Simulation summary

rev-vdW-DF2 gives atomic Co adsorbed on Co/Si-terminated CoSi(100) precovered with 12.8 Si per nm² (supercell area of 1.56 nm²) (remark: the surface itself rearranges; the layer rearranges into a higher form than its reference, and a lower one may exist) a nearest surface Si distance from adsorbate Co of 2.22 Å.
DFT-PBEsol gives HfO2 (polar orthorhombic, Pca2_1) co-doped with Y on 6.25% and Si on 3.12% of cation sites, with charge-compensating vacancies on 1.56% of the O sublattice (0 GPa, one Hf29Y2SiO63 quasirandom supercell, spatially uniform +P to −P switching, cross-plane oxygen motion through Pbcm) (remark: not checked against measurements) an energy barrier for polarization reversal of 147.5 meV per formula unit, a relative energy of the reversed state (initial state = 0, dopants not redistributed) of 9.2 meV per formula unit and a spontaneous polarization Ps (half the switched charge along c) of 70.4 μC/cm².
ωB97M-V//ωB97X-D3(BJ) gives the reaction Cr(CO)4(g) + e⁻ → Cr(CO)3⁺(g) + CO(g) + 2e⁻ (remark: far from the other functionals) a 0 K thermochemical threshold energy of 6.97 eV.
rev-vdW-DF2 gives the surface reaction COOH_ads → CO_ads + OH_ads on C54 TiSi2(111), Si termination a transition-state C–O bond length for the bond being broken of 1.83 Å, a magnitude of the imaginary vibrational wavenumber at the saddle point, slab kept rigid of 283 1/cm, a net Bader charge of the adsorbate at the transition state of -0.90 e and a ZPE correction to the forward barrier of -0.09 eV.
scalar-relativistic LDA predicts that an isolated neutral Ne–Ca atom pair (lowest state found, referenced to the free atoms) (remark: not checked against measurements) has a potential energy of interaction with the atoms 0.125 Å apart of 10077.3 eV, a potential energy of interaction with the atoms 0.15 Å apart of 7380.8 eV, a potential energy of interaction with the atoms 0.2 Å apart of 4281.1 eV, a potential energy of interaction with the atoms 0.25 Å apart of 2678.2 eV, a potential energy of interaction with the atoms 0.3 Å apart of 1789.7 eV and a potential energy of interaction with the atoms 0.35 Å apart of 1267.4 eV.
rev-vdW-DF2 gives *MoO2(HBr)(NH2)Br → *MoO2(NH2)Br + *HBr on β-Mo2N(001) (Mo/N-terminated) (remark: this method puts whole depositions too far uphill) a ΔE of reaction with adsorbates at infinite separation of -0.25 eV.
PBE0-D3(BJ) predicts that the gas-phase reaction Mn(triaz)2 → Mn(triaz) + triaz (triaz: 1,3-diisopropyltriazenido) (remark: not checked against measurements) has a reaction enthalpy for bond cleavage at 298 K of 368.3 kJ mol⁻¹ and an entropy of reaction at 298 K and 1 bar of 205 J/(mol K).
r2SCAN with semicore states gives an O atom (bonded to 3 In and 1 Ga at 1.87 to 2.42 Å) in low-density a-InGaZnO4 (ρ = 5.53 g/cm³) (defect-free, melt-quenched sample 2) (remark: such values missed their lab check; a learned potential made the glass) a C_Q (e²qQ/h) of ¹⁷O of 2.84 MHz.
rev-vdW-DF2 predicts that the surface reaction MoO2Cl2_ads → MoO2Cl_ads + Cl_ads on Mo(110) with 5.3 × 10¹⁴ cm⁻² of preadsorbed H (supercell area of 1.12 nm²) has a transition-state Mo–Cl bond length for the bond being broken of 3.09 Å, a magnitude of the imaginary vibrational wavenumber at the saddle point, slab kept rigid of 123 1/cm, a net Bader charge of the adsorbate at the transition state of -2.35 e and a ZPE correction to the forward barrier of -0.02 eV.
DFT-r2SCAN predicts that magnesium- and titanium-codoped wurtzite AlN, with 16.7% and 16.7% of cation sites occupied, respectively ((0001) film, εxx = εyy = -2%, single SQS cell (Al32Mg8Ti8N48)) (remark: the same calculation in r2SCAN+rVV10 missed its lab check) has a kt² of 5.0 %.
HSE06-D3(BJ)//r2SCAN+rVV10 predicts that the reaction Mg* + TMEDA(g) → Mg(TMEDA)* (TMEDA = tetramethylethylenediamine) at a top Mg atom (originally bonded to 5 F) on (110) MgF2 (1.58 nm² supercell) (remark: not checked against measurements) has a reaction energy of the ligand's uptake of -2.16 eV.
LAK on r2SCAN geometries gives a Ga atom (bonded to 4 O; 4.00 Å from the defect) at an O vacancy (charge 0; the missing O was bonded to 3 In and 1 Ga; nearest metals In at 1.3 Å, Ga at 2.0 Å, In at 2.4 Å, In at 2.5 Å and Zn at 3.1 Å) in amorphous In-Ga-Zn oxide (In:Ga:Zn = 1:2:1) (remark: such values missed their lab check; a learned potential made the glass) a gallium-71 quadrupolar coupling C_Q of -25.2 MHz.